Simulation summary

A Co atom (bonded to 10 C) of intact adsorbed CoCp2 on adsorbate-free Ru (0001) facet (coverage 0.99 per nm²) was studied in PBEsol ΔSCF on r2SCAN+rVV10 geometries (remark: its lab check passed, but had no case like this; may be in another magnetic state; its calibration, in a metal, may not carry over; less sure for a transition metal in a compound), where its Co 2p3/2 core-level binding energy relative to E_F (calibrated against one experimental peak) equals 778.29 eV.

Within r2SCAN ΔSCF on r2SCAN+rVV10 geometries, a surface Co atom (bonded to 9 Co, and to Br of the adsorbate; level with the adsorbate-free surface's top heavy atom; one of 8 alike) beside reacted SiBr4 (split into BrSi (on Co) and 3 × Br (on Co)) on adsorbate-free Co (0001) facet (coverage 1.19 per nm²) (remark: its lab check passed, but had no case like this; its calibration, in a metal, may not carry over; other products may be lower; about the mean of a spin-split line) is found to have a Co 2p3/2 core-level binding energy relative to E_F (calibrated against one experimental peak) of 778.27 eV.